First-principles data

r2SCAN+rVV10 gives Ta2CrFe in Fm-3m (+3% biaxial strain in the (001) plane) a density of states within about 0.2 eV of the Fermi level of 0.309 states/eV per atom, a mean Fermi velocity of 3.688 10⁵ m/s, an energy relative to the unstrained cell of 40.90 meV/atom and a mean in-plane stress, positive in tension of 14.62 GPa. GGA-PBEsol gives Bi₂Ba₂O₂TeS₂ in C2/m, monoclinic (remark: doubtful: the cell and its end members may not have kept one structure) an energy of mixing from Ba2Bi2O2S3 and Ba2Bi2O2Te3 in the C2/m structure of 33.45 meV/atom. r2SCAN+D3(BJ) predicts that BiPTe₂S in P2/m, monoclinic has a mean distance from the P site to its 6 nearest neighbours of 2.814 Å. PBEsol+U gives Zn₅HgS₃Se₃ in P3m1, trigonal a mean electron effective mass of 0.12 m_e. r2SCAN meta-GGA predicts that AcLuTe3 in Cmcm (remark: without LO-TO splitting) has a highest zone-center phonon frequency of 159 cm-1. r2SCAN meta-GGA predicts that ZnRh₄Mg₂Si in P4/mmm, tetragonal has a formation energy of -0.69 eV/atom. HISS predicts that CdZnFe₂Ti₈ in I4/mmm, tetragonal (+1.5% uniaxial deformation along [001]) has a density of states within about 0.4 eV of the Fermi level of 0.471 states/eV per atom, an energy relative to the unstrained cell of 0.867 meV/atom and a uniaxial stress, positive in tension of 1.327 GPa. r2SCAN meta-GGA predicts that Ga₄C₂SSe in I4̄, tetragonal (fixed Al₄C₂SSe cell) has a mean distance to the nearest neighbour of 2.079 Å and a mean distance from the Ga site to its 2 nearest neighbours of 1.963 Å.